Computed values

Calculations on the reaction [C2H3O2]* + MoOCl4 → Cl* + [C2H3O2]MoOCl3 at a full inhibitor layer of acetic acid (bound by AcOH + OH* → C2H3O2* + H2O; 3.4 per nm²), less one molecule per cell, on a-SiO₂ with a surface OH coverage of 4.1 per nm² (1.45 nm² surface unit cell, gas-phase pressure of 10 Pa) with transition-state theory on rev-vdW-DF2//r2SCAN+rVV10 (remark: not checked against measurements; from a constrained structure, not a true saddle; one patch of a glass that a learned potential made; the slab has a lower form; with estimated vibrations) yield a log10 of the rate constant of the reaction from the adsorbed state in s⁻¹ (400 °C) of -1.2.
Calculations on the reaction RuO4 → RuO4* (in which the surface's Si-N bond parts) at a full inhibitor layer of 2,2,6,6-tetramethyl-3,5-heptanedione (enol) (bound by Hthd + NH2* → C11H19O2* + NH3; 1.7 per nm²) on amorphous Si3N4 with 4.3 NH2 and 4.3 NH per nm² (1.16 nm² cell, gas at 10 Pa) with transition-state theory on rev-vdW-DF2//r2SCAN+rVV10 (remark: not checked against measurements; a structure isn't fully relaxed; from a constrained structure, not a true saddle; its edge-sharing tetrahedra may be unusually reactive; its electronic state is in doubt; one patch of a glass that a learned potential made; other bonds change too; the slab has a lower form; with estimated vibrations) yield a log10 of the rate constant of the reaction from the adsorbed state in s⁻¹ (250 °C) of -25.1.
With transition-state theory on rev-vdW-DF2//r2SCAN+rVV10, we obtain for the reaction [C4H9S]* + Hf(MeCp)2Me(OMe) → Me* + [C4H9S]Hf(MeCp)2(OMe) (Hf(MeCp)2Me(OMe) = methoxo(methyl)bis(methylcyclopentadienyl)hafnium) at a full inhibitor layer of butanethiol (bound by BuSH + OH* → C4H9S* + H2O; 3.3 per nm²), less one molecule per cell, on a-HfO₂ with a surface OH coverage of 6.7 per nm² (1.19 nm² surface unit cell, gas-phase pressure of 10 Pa) (remark: not checked against measurements; one patch of a glass that a learned potential made; with estimated vibrations) a log10 of the rate constant of the reaction from the adsorbed state in s⁻¹ (250 °C) of -4.0.
With transition-state theory on optB88-vdW//r2SCAN+rVV10, we obtain for the reaction phenol → OPh* + H* (by O-H scission) on amorphous Al2O3 with 7.2 OH per nm² (1.11 nm² cell, gas at 10 Pa) (remark: r2SCAN+rVV10 missed its lab check on sticking probabilities; a lower path may exist; includes a surface proton's move; one patch of a glass that a learned potential made; the slab has a lower form; with estimated vibrations) a log10 of the rate constant of the reaction from the adsorbed state in s⁻¹ (250 °C) of 5.6.
With transition-state theory on rev-vdW-DF2//r2SCAN+rVV10, we obtain for the reaction [CH3S]* + HfCl4 → Cl* + [CH3S]HfCl3 at a full inhibitor layer of methanethiol (bound by MeSH → CH3S* + ½ H2; 8.1 per nm²) on bare W(110) (1.48 nm² cell, gas at 10 Pa) (remark: not checked against measurements; from a constrained structure, not a true saddle; with estimated vibrations) a log10 of the rate constant of the reaction from the adsorbed state in s⁻¹ (250 °C) of -8.2.
Calculations on the reaction [CH3S]* + HfCp(NMe2)3 → NMe2* + [CH3S]Hf(C5H5)(NMe2)2 (HfCp(NMe2)3 = (cyclopentadienyl)tris(dimethylamido)hafnium) at a full inhibitor layer of methanethiol (bound by MeSH → CH3S* + ½ H2; 6.3 per nm²) on bare (0001) face of ruthenium (1.57 nm² surface unit cell, gas-phase pressure of 10 Pa) with transition-state theory on rev-vdW-DF2//r2SCAN+rVV10 (remark: not checked against measurements; from a constrained structure, not a true saddle; with estimated vibrations) yield a log10 of the rate constant of the reaction from the adsorbed state in s⁻¹ (250 °C) of -22.4.